Simulation summary

Q: What does PBEsol on HSE06 geometries give for beryllium at the aluminum position complexed with magnesium at the aluminum position in wurtzite aluminum nitride (No. 186) (charge -1, spin 1/2, about Cs symmetry, nucleus: Al with 4 N at 1.87 to 1.90 Å, 1.9 Å from the atom with the most spin, mean of 2 alike)?
A: The ²⁷Al C$_{Q}$ is 3.17 MHz and the Voronoi atomic spin population ρ is 0.000 electrons.